rev-vdW-DF2 run on amorphous SiO2 slab bearing 4.1 OH per square nanometer of surface, band of the bend of OH bonded to Si (the highest in wavenumber of 3 such; one mode per cell) at the reacting site before the step O-H* + Si(nPr)(OMe)3 → O-Si(nPr)(OMe)2* + MeOH, 1.5 nm² per periodic cell (remark: not checked against measurements; one small patch, and a learned potential made the glass) finished: infrared band strength per cell for out-of-plane polarisation = 9.9 km/mol
r2SCAN+rVV10 run on H/Si(001)-(2×1) (fully covered apart from the reacting sites), band of the wag of SiH2 bonded to Ge and Si (one mode per cell) at the reacting site after the step Si2H6(g) → Si2H5* + H* (at the two atoms of one dimer (bare Si and bare Ge)), 2.4 nm² per periodic cell (remark: not checked against measurements; this method's intensities are noisy on Si and Ge, and weak ones by twofold or more; the product may have lower forms) finished: infrared band strength per cell for out-of-plane polarisation = 39 km/mol
rev-vdW-DF2 run on AlN(10-10), with one NH2 on each top Al and one H on each top N, band of the antisymmetric N-H stretch of weakly hydrogen-bonded NH2 bonded to Al (3 modes per cell) at the reacting site before the step N-H* + Hf(NEtMe)4 → N-Hf(NEtMe)3* + HNEtMe, 0.9 nm² cell (remark: not checked against measurements) finished: infrared band strength per cell for out-of-plane polarisation = 1.0 km/mol
PBEsol run on β-Si3N4(0001) with 6.0 NH2 and 6.0 NH per nm², band of the skeletal bend at CH bonded to two C and Hf (mixed with the skeletal bend at Hf bonded to five C and three N; bend of CH bonded to two C and Hf; the higher in wavenumber of 2 such; 2 modes per cell) at the reacting site after the step N-H* + HfCp(NMe2)3 → N-Hf(C5H5)(NMe2)2* + HNMe2, 1.5 nm² cell (remark: not checked against measurements; the product may have lower forms) finished: infrared band strength per cell for out-of-plane polarisation = 0.1 km/mol
rev-vdW-DF2 run on α-Al2O3(0001) (hydroxylated, bridging OH: 15.3 nm⁻²), band of the O-H stretch of hydrogen-bonded OH bonded to two Al (7 modes per cell), 1.4 nm² per periodic cell (remark: not checked against measurements) finished: infrared band strength per cell for out-of-plane polarisation = 1.9 km/mol
rev-vdW-DF2 run on clean (-111) facet of m-HfO2, band of the Mo-O stretch of O bonded to Hf and Mo (the lower in wavenumber of 2 such; one mode per cell) at the reacting site after the step MoO2Cl2 → MoO2Cl* + Cl*, 1.3 nm² per periodic cell (remark: not checked against measurements; the product may have lower forms) finished: infrared band strength per cell for out-of-plane polarisation = 19 km/mol